{"formula": "Be1 Br4 Cu2", "sg": "I-42m, tetragonal", "xc": "GFN1-xTB (tight binding)", "single-crystal elastic constant C13 [GPa]": 23.80, "single-crystal elastic constant C33 [GPa]": 41.72, "single-crystal elastic constant C44 [GPa]": 14.82, "ν (Hill average)": 0.324, "polycrystalline longitudinal elastic wave velocity vl [km/s]": 3.038, "speed of sound (shear waves, polycrystal) [km/s]": 1.552}
{"formula": "La1 Mo1 O6 Ra2", "sg": "Fm-3m, cubic", "case": "-1.5% equibiaxial strain in (001)", "xc": "PBEsol", "V/N [Å³/atom]": 15.7}
{"formula": "Cd1 Cs1 I6 Sc1", "sg": "P312, trigonal", "xc": "GAM", "remark": "doubtful: it includes the strain energy of another functional's geometry", "E_f [eV atom⁻¹]": -1.10}
{"formula": "B2 Sc1 Ta1", "sg": "Amm2, orthorhombic", "xc": "r²SCAN+D3(BJ)", "DOS near EF (about ±0.2 eV) [states/eV per atom]": 0.374, "average Fermi velocity [10⁵ m/s]": 4.900, "orientationally averaged unscreened plasma frequency [eV]": 4.656, "direction-averaged ρλ [10⁻¹⁶ Ω m²]": 12.31}
{"formula": "Ag1 Al2 Ba1 Si1", "sg": "Imm2, orthorhombic", "xc": "r²SCAN", "density ρ [g cm⁻³]": 4.860, "⟨dNN⟩ [Å]": 2.781, "unit-cell parameter a [Å]": 4.363, "cell length b [Å]": 4.600, "c-axis lattice parameter [Å]": 11.14, "average nearest-neighbor distance at the 4-coordinate Ag site [Å]": 2.687}
{"formula": "F6 Na1 Ta1", "sg": "Fm-3m, cubic", "xc": "MS2", "V/N [Å³/atom]": 18.7}
{"formula": "In7PAs6", "sg": "R3m", "case": "+2% uniaxial strain along [11-20], other dimensions held", "xc": "r²SCAN", "remark": "without LO-TO splitting", "highest phonon wavenumber at q = 0 (without LO–TO splitting) [cm⁻¹]": 310}
{"formula": "Cl3 Cu1 F3 Li1 Sr1", "sg": "P1, triclinic", "xc": "r²SCAN", "remark": "not the ground state", "net spin moment [μB per atom]": 0.22}